reaction Co(Me-amd)* + H* → Co* + HMe-amd* on Al/Co-terminated CoAl(110), HMe-amd: N,N'-dimethylacetamidine, Me-amd: N,N'-dimethylacetamidinate by rev-vdW-DF2 (remark: the program warned about an electronic state) → d(Co–N) at the transition state for the bond being cleaved 3.10 angstrom, forming N-H bond distance at the TS 1.34 angstrom, magnitude of the imaginary vibrational wavenumber at the saddle point, slab kept rigid 1001 cm-1, net Bader charge of the adsorbate at the transition state -0.85 e, ΔE_ZPE‡ for the forward reaction -0.04 eV
reaction Co(iPr-amd)2* → Co(iPr-amd)* + iPr-amd* on Si-terminated CoSi2(111), iPr-amd: N,N'-diisopropylacetamidinate by rev-vdW-DF2 (remark: the barrier may be far too high, as the path may not begin at the reactant's lowest pose; DFT didn't follow the whole path) → d(Co–N) at the transition state for the bond being cleaved 1.91 angstrom, magnitude of the imaginary vibrational wavenumber at the saddle point, slab kept rigid 35 cm-1, net Bader charge of the adsorbate at the transition state 0.14 e, ΔE_ZPE‡ for the forward reaction -0.02 eV